{"formula": "LaScSi2O7", "sg": "C2, monoclinic", "case": "-2% (001) biaxial strain", "xc": "DFT (PBE)", "remark": "doubtful", "direction-averaged hole mass mh (harmonic mean) [mₑ]": 2.117}
{"formula": "ordered Sn0.25Ge0.75S", "sg": "Pm, monoclinic", "xc": "DFT-LDA", "direction-averaged hole mass mh (harmonic mean) [mₑ]": 0.422}
{"formula": "ZrSn3S8", "sg": "R-3m, rhombohedral", "case": "+0.75% (0001) biaxial strain", "xc": "DFT (PBE)", "remark": "doubtful", "direction-averaged hole mass mh (harmonic mean) [mₑ]": 1.030}
{"formula": "KMgSb", "sg": "P4/nmm, tetragonal", "xc": "DFT-LDA", "remark": "doubtful", "direction-averaged hole mass mh (harmonic mean) [mₑ]": 0.502}
{"formula": "ordered CuIn0.5Ga0.5Te2", "sg": "I-4, tetragonal", "xc": "DFT (PBEsol)", "remark": "doubtful: the gap is so narrow that the bands may be inverted", "direction-averaged hole mass mh (harmonic mean) [mₑ]": 0.066}
{"formula": "SnPSe3", "sg": "P2_1/c, monoclinic", "case": "under uniaxial strain of -3% in the [100] direction, other dimensions fixed", "xc": "DFT-LDA", "direction-averaged hole mass mh (harmonic mean) [mₑ]": 0.489, "E_strain [meV per atom]": 3.664, "stress along the uniaxial loading direction (positive for tension) [GPa]": -1.617}
{"formula": "ordered Sc0.6Ga0.2Al0.2N", "sg": "I4mm, tetragonal", "case": "+0.75% (001) biaxial strain", "xc": "DFT (r2SCAN)", "direction-averaged hole mass mh (harmonic mean) [mₑ]": 0.344, "E_strain [meV per atom]": 1.386, "mean in-plane normal stress in the tension-positive convention [GPa]": 3.021}
{"formula": "Ga2BN3", "sg": "R3, rhombohedral", "xc": "DFT (r2SCAN)", "direction-averaged hole mass mh (harmonic mean) [mₑ]": 0.615}
{"formula": "ordered AlP0.8Sb0.2", "sg": "I-4, tetragonal", "xc": "DFT (PBEsol)", "direction-averaged hole mass mh (harmonic mean) [mₑ]": 0.329}
{"formula": "ordered SnSe1.25S0.75", "sg": "Cm, monoclinic", "case": "-1% [100] uniaxial strain", "xc": "DFT (PBE)", "remark": "doubtful", "direction-averaged hole mass mh (harmonic mean) [mₑ]": 0.740}
{"formula": "SiWO5", "sg": "Pm, monoclinic", "case": "+1.5% (001) biaxial strain", "xc": "GLLB-SC", "remark": "doubtful", "direction-averaged hole mass mh (harmonic mean) [mₑ]": 4.387}
{"formula": "MoSSe", "case": "2D form, in-plane εxx = εyy = +2%", "xc": "vdW-DF-cx", "direction-averaged hole mass mh (harmonic mean) [mₑ]": 2.349, "E_strain [meV per atom]": 11.50, "mean normal membrane stress (tension positive) [N/m]": 2.939}
{"formula": "ordered Ge0.75Si0.25O2", "sg": "R-3, rhombohedral", "case": "+1.6% [1-100] uniaxial strain", "xc": "PBE+D3", "direction-averaged hole mass mh (harmonic mean) [mₑ]": 0.763}
{"formula": "NaTlO", "sg": "P6_3mc, hexagonal", "case": "+1% (0001) biaxial strain", "xc": "DFT-LDA", "direction-averaged hole mass mh (harmonic mean) [mₑ]": 1.569}
{"formula": "alpha-magnesium hydride", "case": "at 8 GPa", "xc": "DFT (PBE)", "direction-averaged hole mass mh (harmonic mean) [mₑ]": 0.957}
{"formula": "ZrWO5", "sg": "I4mm, tetragonal", "xc": "DFT (PBE)", "remark": "doubtful", "direction-averaged hole mass mh (harmonic mean) [mₑ]": 1.631}
{"formula": "ordered Ba0.5Sr0.5TiO3", "sg": "R3m, rhombohedral", "case": "+2% (0001) biaxial strain", "xc": "DFT (PBEsol)", "direction-averaged hole mass mh (harmonic mean) [mₑ]": 1.220, "E_strain [meV per atom]": 9.626, "mean in-plane normal stress in the tension-positive convention [GPa]": 6.222}
{"formula": "ordered WS1.75Te0.25", "sg": "Cm, monoclinic", "case": "-1.6% [100] uniaxial strain", "xc": "vdW-DF2", "direction-averaged hole mass mh (harmonic mean) [mₑ]": 0.790}
{"formula": "Mo2S3Se", "case": "sheet, +2% biaxial strain in its plane", "xc": "DFT (PBE)", "direction-averaged hole mass mh (harmonic mean) [mₑ]": 2.187, "E_strain [meV per atom]": 10.48, "mean normal membrane stress (tension positive) [N/m]": 2.875}
{"formula": "sodium lanthanum oxide", "sg": "R-3m, rhombohedral", "xc": "DFT (PBEsol)", "direction-averaged hole mass mh (harmonic mean) [mₑ]": 1.200}
{"formula": "cubic barium titanate", "sg": "Pm-3m, cubic", "xc": "rev-vdW-DF2", "direction-averaged hole mass mh (harmonic mean) [mₑ]": 1.091}
{"formula": "ordered Bi2S1.5Te1.5", "sg": "Cm, monoclinic", "case": "+0.8% (100) biaxial strain", "xc": "DFT-LDA", "direction-averaged hole mass mh (harmonic mean) [mₑ]": 0.376}
{"formula": "chromium antimonate", "sg": "Cmcm, orthorhombic", "xc": "SCAN", "remark": "not the ground state", "direction-averaged hole mass mh (harmonic mean) [mₑ]": 1.887, "largest on-site spin moment [μ_B]": 2.809}
{"formula": "Janus SnSSe", "xc": "r²SCAN+rVV10", "remark": "doubtful", "direction-averaged hole mass mh (harmonic mean) [mₑ]": 0.669}
{"formula": "BePbF4", "sg": "Pnma, orthorhombic", "case": "at 2 GPa", "xc": "rev-vdW-DF2", "remark": "doubtful", "direction-averaged hole mass mh (harmonic mean) [mₑ]": 4.675}
{"formula": "SiMoN2F4", "sg": "Amm2, orthorhombic", "case": "cell parameters taken from GeMoN2F4", "xc": "PW91", "remark": "doubtful", "direction-averaged hole mass mh (harmonic mean) [mₑ]": 1.873}
{"formula": "Sr2HfPbO6", "sg": "I4/m, tetragonal", "xc": "DFT-LDA", "remark": "doubtful", "direction-averaged hole mass mh (harmonic mean) [mₑ]": 2.530}
{"formula": "PbSrHf2O6", "sg": "P-6m2, hexagonal", "xc": "DFT (PBEsol)", "remark": "doubtful", "direction-averaged hole mass mh (harmonic mean) [mₑ]": 1.610}
{"formula": "ordered ZnS0.8Se0.2", "sg": "I-4m2, tetragonal", "case": "-2.4% (001) biaxial strain", "xc": "DFT (PBEsol)", "direction-averaged hole mass mh (harmonic mean) [mₑ]": 0.344, "E_strain [meV per atom]": 7.116, "mean in-plane normal stress in the tension-positive convention [GPa]": -2.318}
{"formula": "Cs2SiP2", "sg": "Ibam, orthorhombic", "case": "-1% [010] uniaxial strain", "xc": "DFT (PBEsol)", "direction-averaged hole mass mh (harmonic mean) [mₑ]": 0.709, "E_strain [meV per atom]": 0.327, "stress along the uniaxial loading direction (positive for tension) [GPa]": -0.322}
{"formula": "Al3AsSb2", "sg": "I-4m2", "xc": "WC", "direction-averaged hole mass mh (harmonic mean) [mₑ]": 0.176}
{"formula": "lanthanum tantalate", "sg": "P-4m2, tetragonal", "xc": "DFT (PBE)", "direction-averaged hole mass mh (harmonic mean) [mₑ]": 3.156}